crystal  symmetry  system  method  remark  substitution energy [eV]
nevskite (bismuth monoselenide)  P-3m1  Ta_Bi (site 1 of 3), 1-in-18 replacement  r²SCAN+rVV10  doubtful: it includes the strain energy of another functional's geometry  0.51